DFT results

Task: estimate the r2SCAN with spin-orbit coupling result for AuInSnTe$_4$ (I$\bar{4}$).
Answer: fraction of the CBM spin texture along a single axis (r2SCAN) 50 %, spin splitting at the bottom of the conduction band with the r2SCAN meta-GGA 49 meV, fraction of the valence-band-edge spin texture along a single axis (r2SCAN) 50 %, valence-band-edge spin splitting calculated with r²SCAN 38 meV and r2SCAN Rashba coefficient α$_R$ at the CBM 2.25 eV Å

Q: What does Boltzmann equation in PET-MAD, on a structure that the potential relaxed and DFT didn't give for Na$_2$CaMgSb$_2$ (Pmc2$_1$) (temperature: 300)?
A: The direction-averaged lattice thermal conductivity at room temperature from the phonon BTE with a machine-learning interatomic potential is 1.19 W/m·K, the lattice thermal conductivity (LTC) along the highest-LTC direction, MLFF-based BTE, 300 K is 1.42 W/m·K, the min. principal κ$_L$ (300 K, BTE, MLIP) is 0.81 W/m·K, the ratio of κ$_L$ along the most conductive direction to that along the least conductive at room temperature (Boltzmann transport, ML interatomic potential) is 1.74, the mean lattice contribution to the thermal conductivity at room temperature with all elements monoisotopic (Boltzmann equation, machine-learnt potential) is 1.20 W/m·K and the MLIP-BTE average phonon linewidth normalized by frequency at room temperature is 2.6 %.

Q: What does DFT-PBEsol give for TiSiS (P4/nmm)?
A: The 300 K nanowire resistivity for a square cross section 8 nm on a side is 48.8 μΩ·cm.

Task: estimate the r2SCAN+rVV10 result for Ca2ZnSiI (R3m).
Answer: hyperbolic bandwidth 0.00 eV, chroma in the L*a*b* color space 7, lightness L* 68, color coordinate a* -3, color coordinate b* -7 and minimum ħω_p over polarizations 1.49 eV

Task: estimate the DFT-r2SCAN result for CaYSi$_4$ (P$\bar{3}$m1).
Answer: average volume per atom 20.2 A^3/atom

Task: estimate the DFT-r2SCAN result for HfPtGe (Pnma).
Answer: average volume per atom 16.8 A^3/atom

Q: What does DFT-r2SCAN give for Cs2CuAs (Cmcm)?
A: The formation energy per atom is -0.43 eV atom⁻¹.

Q: What does r2SCAN with independent particles and HSE06's gap, where absorption reaches 1 per μm give for K$_2$NaGaP$_2$ (Ibam) (gap: HSE06, wavelength: 589, thickness: 500)?
A: The absorption onset (α = 1 μm⁻¹) is 2.42 eV.